Computed values

Crystal & Space group & Case & Theory & Remark & Result \\
\hline
bare W(110) slab & - & (cyclopentadienyl)tris(dimethylamido)zirconium adsorbed on a full inhibitor layer of aniline (bound by aniline → C6H6N* + ½ H2; 2.0 per nm²), less one molecule per cell,, lateral cell area: 1.48 nm² & optB88-vdW//r2SCAN+rVV10 & not checked against measurements & molecular E_ads, negative for exothermic adsorption -1.35 eV \\
amorphous Al2O3 on amorphous SiO2 & - & Al atom (bonded to 5 O at 1.73 to 1.91 Å; 4.3 Å into the amorphous Al2O3 from the interface) in a stack & HSE06 & one small model of the interface & ground-state intrinsic atomic orbital charge q_IAO of Al 1.33 e \\
HfN & Fm-3m & silicon replacing hafnium & PBEsol on r2SCAN geometries & not checked against measurements & defect formation energy of dissolved Si, chemical potentials fixed by bulk Si and bulk Hf 4.51 eV \\
the gas-phase dissociation InH(NMe2)⁻ → In(NMe2) + H⁻ & - & - & ωB97M-V//ωB97X-D3(BJ) & not checked against measurements & ΔE_diss(0 K) 2.02 eV \\
Al at the (10-13)[1-210] symmetric tilt grain boundary in hcp Ru & - & substituting for Ru, 2.25 solute atoms per nm² & r2SCAN & - & closest Al-Ru approach 2.51 Å; net Bader charge of the Al solute atom 2.02 e; dilation normal to the GB plane relative to the clean GB 0.00 Å \\
Si(001)/Si4O5N2 interface & - & Si dangling bond (backed by three Si, a centre of the Pb family) with added Cl near the interface, distance from interface 1 into the Si: 0.9 Å & r2SCAN & one site in one model; the site was built around H, so may be tight; a lower structure may be missing; not checked against measurements & binding energy with respect to atomic Cl (positive = exothermic binding), q = 0 → 0 2.30 eV; binding energy relative to an isolated Cl atom with the Fermi level at the Si valence band maximum (positive = bound) 2.30 eV; Cl detachment energy to a free atom (electron chemical potential at Si midgap, positive if bound) 2.30 eV; dissociation energy to release a free Cl atom with the Fermi level at the CBM of Si (positive if bound) 2.30 eV \\
otherwise H-covered Si(001)-2×1 with unrebonded SB steps & - & reaction SiH4(g) → SiH3* + H* (dissociative adsorption) at two neighbouring atoms of a step's edge (bare Si and bare Si), 4.73 nm² cell & r2SCAN+rVV10 & - & TS distance between the two Si atoms that become bonded 3.22 Å; transition-state interatomic distance of the H–Si bond made in the reaction 1.72 Å; transition-state interatomic distance of the Si–H bond broken in the reaction 1.64 Å; minimum possible magnitude of the imaginary frequency at the saddle point 76 cm⁻¹ \\
Mo_S/V_S complex (vacancy on the opposite side of the layer) in free-standing monolayer 2H-MoS2 & - & - & r2SCAN+rVV10 & such values missed their lab check & trap level E_t − E_v (0/1+) 0.35 eV; trap depth E_c − E_t (0/1+) 1.42 eV; position of the +1/0 defect transition level relative to E_vac -5.81 eV; trap level E_t − E_v (1−/0) 1.61 eV; trap depth E_c − E_t (1−/0) 0.16 eV; position of the 0/-1 defect transition level relative to E_vac -4.55 eV \\
dissociation of adsorbed SiHI3 into SiHI2* and I* on Si-terminated NbSi2(10-12) & - & - & harmonic transition-state theory on optB88-vdW//rev-vdW-DF2 & the same calculation in rev-vdW-DF2 missed its lab check on barriers; an adsorbate has partly split; the barrier may be too low, as DFT didn't follow the whole path & log10 of the forward rate coefficient in s⁻¹ at 200 °C 11.8; log10 of the forward rate coefficient in s⁻¹ at 300 °C 11.9; log10 of the forward rate coefficient in s⁻¹ at 400 °C 12.0 \\
4H-SiC & P63mc & interstitial Co, 4H polytype, charge +1, spin 1, about C3v symmetry, nucleus: Si with 4 C at 1.86 to 1.93 Å and 1 Co at 2.52 Å, 2.52 Å from the atom with the most spin, mean of 3 alike & HSE06 & - & Voronoi spin population of the atom 0.002 electrons; N_s↑ − N_s↓ in the atom's PAW sphere 0.002 electrons; p-orbital spin population in the atom's PAW sphere 0.003 electrons \\
Pd2Si & P-62m & vacancies created by randomly removing Pd atoms, concentration 9% on the palladium sublattice, 5.8 per 100 sites overall, frozen ions, orientationally averaged & LDA + Kubo-Greenwood on PBEsol geometries & not checked against measurements; the extrapolation to zero broadening is over 20% unsure; part may come from the host's own distortion; a cell changed shape, which a film might not allow & residual electrical resistivity 42.1 micro-ohm cm; residual resistivity per unit defect concentration 7.2 μΩ cm per % of sites \\
the first intermediate in the aqueous cleavage of the Ge-O bond of Ge(OH)2F-OSiH3 (a cluster model of SiGe's oxide) by F⁻ & - & 3 further explicit waters, etchant at 1 mol/L, associative path; at this point: adduct & ωB97M-V/SMD//B3LYP-D4 & - & Wiberg bond order between the central Ge and the leaving O 0.70; charge of the central Ge in Knizia's intrinsic atomic orbital scheme 1.80 e; IAO charge on the leaving O -0.98 e \\
8-formula-unit SrTiO3 perovskite supercell with 6 Hf substituted for Ti & - & one special quasirandom structure, stress-free, space group P21, pseudo-cubic axes ordered a ≤ b ≤ c & r2SCAN+rVV10 & not checked against measurements & lattice parameter a 4.032 Å; lattice constant b 4.035 Å; c 4.039 Å; volume per formula unit 65.71 Å3; avg. ∠M–X–M (X = anion linking MX₆ octahedra) 160.8 ° \\
an adatom of Cu on free-standing monolayer 1T-SnS2 & - & - & rev-vdW-DF2 & depends on the cell's size; such values missed their lab check & trap level E_t − E_v (1−/0) 1.54 eV; trap depth E_c − E_t (1−/0) -0.06 eV; position of the 0/-1 defect transition level relative to E_vac -5.40 eV \\
rutile TiO2 supercell (8 formula units) containing 1 oxygen vacancy and 2 Y substituting for Ti & - & lowest-energy configuration found, (110) film under 0% biaxial strain, space group Imm2, ideal rutile axes with a ≤ b, single domain, 0 K, constant strain & PBEsol & the same calculation in r2SCAN+rVV10 missed its lab check; for one orientation of the dopants; undoped rutile TiO2 comes out much too soft & relative permittivity normal to the film between −1 and +1 MV/cm 14.1; out-of-plane induced polarization at 1 MV/cm 1.16 μC cm⁻²; dielectric energy storage density under a field of 1 MV/cm perpendicular to the film 0.58 J/cm³ \\
atomic F adsorbed on bare TaC(100) & - & coverage 0.78 per nm² & r2SCAN+rVV10 & this method missed its lab check & adsorption energy (negative if bound) -5.46 eV; E_ads (vs. ½ F2) -4.60 eV \\